Simulation summary

| crystal | system | theory | largest H–Ga–N bond angle [°] |
|---|---|---|---|
| gaseous GaH3(NCMe)⁺ | doublet, cation of: (acetonitrile)trihydridogallium | ωB97X-D3(BJ) | 111 |